First-principles data

pair of neutral Mo and Hg atoms in vacuum, lowest-energy electronic solution found, head-on encounter, energy as E_CM by scalar-relativistic PBE0 (remark: not checked against measurements) -> minimum internuclear distance at a collision energy of 1 eV 2.328 Å, minimum internuclear distance at a collision energy of 3 eV 2.119 Å, minimum internuclear distance at a collision energy of 10 eV 1.837 Å, minimum internuclear distance at a collision energy of 30 eV 1.545 Å, minimum internuclear distance at a collision energy of 100 eV 1.231 Å, minimum internuclear distance at a collision energy of 300 eV 0.980 Å
pair of neutral Ne and Zr atoms in vacuum, lowest-energy electronic solution found, head-on encounter, energy as E_CM by scalar-relativistic Hartree-Fock (remark: not checked against measurements) -> minimum internuclear distance at a collision energy of 1000 eV 0.4682 Å, minimum internuclear distance at a collision energy of 3000 eV 0.3054 Å
pair of neutral Sc and Se atoms in vacuum, lowest-energy electronic solution found, head-on encounter, energy as E_CM by scalar-relativistic MP2 (remark: not checked against measurements) -> minimum internuclear distance at a collision energy of 1 eV 1.740 Å, minimum internuclear distance at a collision energy of 3 eV 1.680 Å, minimum internuclear distance at a collision energy of 10 eV 1.538 Å, minimum internuclear distance at a collision energy of 30 eV 1.318 Å, minimum internuclear distance at a collision energy of 100 eV 1.034 Å, minimum internuclear distance at a collision energy of 300 eV 0.781 Å
pair of neutral Ca and Cd atoms in vacuum, lowest-energy electronic solution found, head-on encounter, energy as E_CM by scalar-relativistic Hartree-Fock (remark: not checked against measurements) -> minimum internuclear distance at a collision energy of 1000 eV 0.598 Å, minimum internuclear distance at a collision energy of 3000 eV 0.4063 Å